formula	case	method	remark	E_vac(modified) − E_vac(unmodified), each relative to the potential deep in the slab [eV]
hydroxylated anatase TiO2 (001) (4.7 terminal OH nm⁻²) loaded with 0.8 HF nm⁻²	1.28 nm² surface cell	HSE06//r2SCAN+rVV10	a rebuilt layer, which a real surface needn't reach	-0.17
hydroxylated α-quartz SiO2(0001) (9.7 geminal silanols/nm²) after adsorption of 0.7 HF/nm²	1.44 nm² surface cell	HSE06//r2SCAN+rVV10	-	-0.26
AlN(10-10) slab, initially bare, with Cl surface coverage of 6.5 atoms per square nanometre	0.93 nm² surface cell	rev-vdW-DF2//r2SCAN+rVV10	a rebuilt layer, which a real surface needn't reach	1.52
Al2O3 (amorphous, initially bare) after 2-for-1 substitution of Cl for O at 7.2 O sites per square nanometer	1.11 nm² surface cell	r2SCAN+rVV10	a rebuilt layer, which a real surface needn't reach; one patch of a glass that a learned potential made	1.84
Si(100)-(2×1), with one Cl on each dimer atom, after replacing 5.1 Cl per nm² by F	1.18 nm² cell	rev-vdW-DF2//r2SCAN+rVV10	r2SCAN+rVV10 missed its lab check on level shifts	0.38
hydroxylated monoclinic ZrO2(-111), with 4.5 bridging OH per nm², after replacing 4.5 OH per nm² by F	1.33 nm² cell	rev-vdW-DF2//r2SCAN+rVV10	-	0.84
(2×1)-reconstructed Si0.5Ge0.5(100) surface with every dimer atom capped by a single Cl, after adsorbing 0.8 × 10¹⁴ O atoms/cm²	1.23 nm² surface cell	rev-vdW-DF2//r2SCAN+rVV10	a rebuilt layer, which a real surface needn't reach; one random arrangement of the alloy; r2SCAN+rVV10 missed its lab check on level shifts	0.00
hydroxylated rutile SnO2(110), with 4.7 terminal OH and 4.7 bridging OH per nm², after replacing 0.8 OH per nm² by Cl	1.29 nm² surface cell	RPBE//r2SCAN+rVV10	sensitive to the slab's thickness	0.19
monolayer MoS2 with 0.7 O per nm² adsorbed	1.40 nm² surface cell	HSE06//r2SCAN+rVV10	-	0.30
initially bare amorphous InGaZnO4, after replacing 6.0 O per nm² by 2 F each	1.16 nm² cell	r2SCAN+rVV10	one patch of a glass that a learned potential made	0.29
hydroxylated (-111) surface of monoclinic HfO2 (2.3 μ1-OH and 2.3 bridging OH per nm²) with 0.8 HF per nm² adsorbed	1.31 nm² surface cell	r2SCAN+rVV10	-	0.00
initially clean Ge(100)-p(2×2) with buckled dimers after adsorption of 3.1 Cl atoms per nm²	1.28 nm² surface cell	RPBE//r2SCAN+rVV10	r2SCAN+rVV10 missed its lab check on level shifts	0.91
5.3 nm⁻² HCl adsorbed on β-Si3N4(0001) with 6.0 nm⁻² NH2 and 6.0 nm⁻² NH	1.50 nm² surface cell	rev-vdW-DF2//r2SCAN+rVV10	-	1.40
wurtzite ZnO(10-10) (initially clean) at a coverage of 0.7 HCl/nm²	1.34 nm² surface cell	HSE06//r2SCAN+rVV10	-	0.14
surface-fluorinated bixbyite In2O3(111) (3.4 × 10¹⁴ bridging F/cm²) after HF uptake of 2.3 × 10¹⁴ cm⁻²	1.78 nm² surface cell	rev-vdW-DF2//r2SCAN+rVV10	a rebuilt layer, which a real surface needn't reach	0.18
initially unpassivated, dimerized diamond (100) in the symmetric (2×1) structure, after adsorbing 11.9 hydrogen atoms per nm²	1.01 nm² surface cell	rev-vdW-DF2//r2SCAN+rVV10	r2SCAN+rVV10 missed its lab check on level shifts; r2SCAN+rVV10's magnetism here may be an artefact	-2.07